Compound & Symmetry & Functional & Electron effective mass [electron masses] \\
\hline
GaSiO$_3$ & P-31m & r2SCAN+D4 & 0.41 \\
Cs2BaSrCl6 & P4/m & PBEsol+D3 & 0.41 \\
ScSbSe3 & P21/m & HSE06+D3(BJ) & 0.66 \\
Sr3PbO4 & I4mm & r2SCAN+rVV10 & 0.71 \\